| compound | system | method | remark | shortest bond from adsorbate Si to surface Ta [Å] | shortest bond from adsorbate H to surface Ta [Å] | longest Si-H bond length within the adsorbate [Å] | Si-Si bond length within the adsorbate [Å] |
|---|---|---|---|---|---|---|---|
| Si2H6 on TaSi2(10-12) with Si termination and an Ta precoverage of 17.7 per nm² | 1.53 nm² of surface per periodic cell | rev-vdW-DF2 | an adsorbed state may be short-lived; it may split as it lands; the layer has a lower arrangement that the search missed | 2.58 | 2.02 | 1.84 | 2.35 |